DFT results

Q: What does DFT-r2SCAN give for Eu<sub>6</sub>Sn<sub>2</sub>CF (space group Fm-3m, no. 225)?
A: The site magnetic moment (max.) is 6.61 μB, the magnetization is 1.79 T, the absolute spin polarisation at the Fermi level is 97 % and the energy by which FM order is favored over the best competing order is 7 meV per magnetic atom.

Task: estimate the r²SCAN+rVV10 result for AgTaCl<sub>7</sub> (space group P-1, no. 2) (remark: the magnetic order is undecided).
Answer: site magnetic moment (max.) 0.38 μB, magnetization 0.00 T and energy by which FM order is favored over the best competing order 0.0 meV per magnetic atom

Task: estimate the DFT-r2SCAN result for KOsBr<sub>5</sub> (space group Cmmm, no. 65).
Answer: site magnetic moment (max.) 1.63 μB, magnetization 0.00 T and absolute spin polarisation at the Fermi level 0.0 %

Task: estimate the DFT-PBE result for Na2CrSiSe4 (space group Pc).
Answer: site magnetic moment (max.) 3.28 μB, magnetization 0.00 T and energy by which FM order is favored over the best competing order -11 meV per magnetic atom